Computed values

We ran DFT (PBEsol) on SnIn3Au2Cu2 in #25 and found that its near-Fermi-level density of states (DOS, window half-width ≈ 0.2 eV) is 0.293 states/eV per atom. When Sn2C7Si in #8 is calculated with N12, the near-Fermi-level density of states (DOS, window half-width ≈ 0.2 eV) is 0.030 states/eV per atom. We ran r2SCAN+rVV10 on CuPdPtV in #216 and found that its near-Fermi-level density of states (DOS, window half-width ≈ 0.2 eV) is 0.995 states/eV per atom and its mean Fermi velocity ⟨v_F⟩ is 2.301 10⁵ m/s. We ran DFT-LDA on AuV in #221 (remark: doubtful) and found that its near-Fermi-level density of states (DOS, window half-width ≈ 0.2 eV) is 1.235 states/eV per atom. We ran hybrid DFT (HSE06) on MoHfS2Te2 in #187 and found that its near-Fermi-level density of states (DOS, window half-width ≈ 0.2 eV) is 0.432 states/eV per atom. When CaPt2GaPb in P4/nmm (-2.4% biaxial strain in the (001) plane, other dimensions held) is calculated with DFT-LDA, the near-Fermi-level density of states (DOS, window half-width ≈ 0.2 eV) is 0.469 states/eV per atom. We ran WC on TaGe in #216 and found that its near-Fermi-level density of states (DOS, window half-width ≈ 0.2 eV) is 0.832 states/eV per atom and its mean Fermi velocity ⟨v_F⟩ is 3.829 10⁵ m/s. We ran PBEsol+SOC on Nb3Si2 in #127 (ε_biax = +1.6% in the (100) plane) and found that its near-Fermi-level density of states (DOS, window half-width ≈ 0.2 eV) is 0.684 states/eV per atom. When ErZrBi in P4/nmm (at 4.5 GPa) is calculated with DFT (PBEsol) (remark: doubtful: the cells may be in different spin or electronic states, so their differences needn't come from the stated change), the near-Fermi-level density of states (DOS, window half-width ≈ 0.2 eV) is 3.296 states/eV per atom, the spin polarization P close to the Fermi level is -79.72 % and the max. atomic spin moment m_s is 2.431 μB. We ran DFT (r2SCAN) on Ga3PtY4 in #44 (at 1.5 GPa) and found that its near-Fermi-level density of states (DOS, window half-width ≈ 0.2 eV) is 0.612 states/eV per atom. We ran LAK on AgTiSi2 in #129 (keeping the HfAgSi2 lattice) and found that its near-Fermi-level density of states (DOS, window half-width ≈ 0.2 eV) is 0.495 states/eV per atom. We ran DFT-LDA on W3Ta7 in C2/m (on the lattice of Nb3Ta7) and found that its near-Fermi-level density of states (DOS, window half-width ≈ 0.2 eV) is 1.038 states/eV per atom.